Formula	Symmetry	Case	Theory	min. optical phonon freq. at Γ (imag. as negative) [cm-1]
MgAgO2	Cmmm	-	MACE-MPA-0 (machine-learned potential)	150.2
tetragonal MgNi2Al	P4/mmm, tetragonal	uniaxial ε_[110] = +2.25%, ε_⊥ = 0	r2SCAN	163.2
tetragonal AlAs	P42/mnm, tetragonal	-	GFN1-xTB (tight binding)	-27.91
trigonal Cd5SnS5Te	P3m1, trigonal	-	r2SCAN	15.01